crystal & space group & system & theory & remark & calculated band gap Eg [eV] & experiment \\
\hline
V3PO7 & - & (11-20) film, about 8 Å thick (on the ordered crystal's own axes) & HISS & doubtful: the k-points may have missed a band edge, or a crossing of bands & 3.4 & - \\
Sc3Ga2N5 & - & (001) film, about 8 Å thick ({110} on the underlying cubic axes), with P for the outermost N & HISS+SOC & - & 0.0 & - \\
AlP & P42/mnm & - & mBEEF & - & 2.4 & AlP (zincblende, F-43m): band gap = 2.45 eV (298 K, indirect) \\
Ir8Cu & I4/mmm & - & HSEsol & - & 0.0 & - \\